We ran PET-OMat-S (machine-learned potential) on ordered Mg0.5Cd0.5Se in P-4m2 (-0.75% (100) biaxial strain) and found that its cell volume per atom is 28.2 Å³/atom. We ran rigid-ion Morse (force field) on Mg6ZnO7 in R-3m and found that its cell volume per atom is 9.5 Å³/atom. When WMo2AlC2 in P6_3/mmc is calculated with DFT (PBEsol), the cell volume per atom is 12.3 Å³/atom. We ran r²SCAN+SOC on Ti8PbGe3 in Imm2 and found that its cell volume per atom is 16.4 Å³/atom. We ran DFT (PBEsol) on InAl2BSb4 in P3m1 and found that its cell volume per atom is 27.5 Å³/atom. We ran r²SCAN+rVV10 on Pb5Se3Te2 in C2/m and found that its cell volume per atom is 30.9 Å³/atom. We ran PBE0+SOC on ZnHfO3 in Amm2 and found that its cell volume per atom is 17.0 Å³/atom. When Ga2SSe2 in I4_1md is calculated with DFT (r2SCAN), the cell volume per atom is 27.7 Å³/atom.